DFT results

Q: What does r2SCAN meta-GGA give for the complex formed by Ga replacing Al and F replacing O (GaAl–FO) in α-Al₂O₃ (charge +1, atom: Ga with 5 O at 1.84 to 2.05 Å and 1 F at 2.27 Å, part of the defect)?
A: The QTAIM atomic charge of Ga in the ground state is 1.97 e.

Task: estimate the r2SCAN meta-GGA result for the complex formed by a N interstitial and Al replacing Ga (Nᵢ–Al_Ga) in GaN (charge state -1).
Answer: Q_Ga (Bader, single atom at r = 3.7 Å from the defect centre) 1.61 e

Task: estimate the r2SCAN meta-GGA result for the complex formed by N replacing O and Ga replacing Hf (NO–GaHf) in monoclinic ordered Hf₀.₅Zr₀.₅O₂ [Pc] (polar orthorhombic phase, Hf and Zr in alternate (001) planes, charge -2, on the O site with 2 Hf at 2.12 to 2.24 Å and 2 Zr at 2.15 to 2.26 Å, atom: Ga with 4 O at 1.94 to 2.30 Å and 1 N at 1.95 Å, part of the defect).
Answer: QTAIM atomic charge of Ga in the ground state 1.88 e

Q: What does r²SCAN on r²SCAN+rVV10 geometries give for a Ga atom (bonded to 3 C, and to O of the surface) of intact adsorbed GaMe3 on amorphous InGaZnO4 with 6.9 OH per nm² (coverage 0.86 per nm²) (remark: one small patch, and a learned potential made the glass; the surface is metastable, as it has a lower form; at best metastable, as a reacted form is lower)?
A: The atoms-in-molecules (AIM) charge on Ga in the ground state is 1.36 e, the Bader charge of Ga with the core hole (hole charge included) is 1.65 e and the number of electrons gained by the adsorbate on core-hole formation from Bader analysis, which overestimates the charge transfer is 0.14.

Q: What does r²SCAN on r²SCAN+rVV10 geometries give for a surface Ga atom (bonded to 3 As, and to N of the adsorbate; 0.1 Å below the adsorbate-free surface's top heavy atom; one of 2 alike) beside the adsorbed product of the step Hf(NMe2)4 → Hf(NMe2)3* + NMe2* on bare GaAs(110) surface (adsorbed at an areal density of 0.74/nm²) (remark: the product may have lower forms)?
A: The atoms-in-molecules (AIM) charge on Ga in the ground state is 1.01 e, the Bader charge of Ga with the core hole (hole charge included) is 1.02 e and the initial-state ΔBE(Ga 2p3/2) range across like atoms (max − min) is 0.31 eV.

Task: estimate the r2SCAN meta-GGA result for an oxygen divacancy (VO–VO) in β-Ga₂O₃ (+2 charge state, on the oxygen site with 3 gallium neighbors between 1.84 and 1.94 Å) (remark: the vacancy's electrons may be shared out unevenly).
Answer: Q_Ga (Bader, single atom at r = 3.3 Å from the defect centre) 1.91 e, Q_Ga (Bader, single atom at r = 3.4 Å from the defect centre) 1.94 e, Q_O (Bader, single atom at r = 3.6 Å from the defect centre) -1.30 e, mean QTAIM charge q(O) of 4 atoms 3.7 Å from the centre of the defect -1.30 e, Q_O (Bader, single atom at r = 4.2 Å from the defect centre) -1.30 e and Q_O (Bader, single atom at r = 4.3 Å from the defect centre) -1.30 e

Task: estimate the r2SCAN meta-GGA result for As replacing Ga (AsGa) in GaP (charge 0, atom: Ga with 4 P at 2.36 Å, 3.9 Å from the defect).
Answer: QTAIM atomic charge of Ga in the ground state 0.80 e and defect-induced change in the Bader charge on gallium 0.00 e

Q: What does r2SCAN meta-GGA give for the complex formed by C replacing As and C replacing As (CAs–CAs) in CuAu-I ordered In₀.₅Ga₀.₅As [P-4m2] (alternating In and Ga (001) planes (real alloy largely random), charge state +2) (remark: leaves out electrons in basins with no nucleus)?
A: The Q_Ga (Bader, single atom at r = 3.9 Å from the defect centre) is 0.83 e, the Q_As (Bader, single atom at r = 4.2 Å from the defect centre) is -0.69 e, the Q_Ga (Bader, single atom at r = 4.2 Å from the defect centre) is 0.60 e, the mean QTAIM charge q(As) of 2 atoms 4.8 Å from the centre of the defect is -0.69 e, the Q_As (Bader, single atom at r = 5.0 Å from the defect centre) is -0.68 e and the Q_As (Bader, single atom at r = 5.1 Å from the defect centre) is -0.69 e.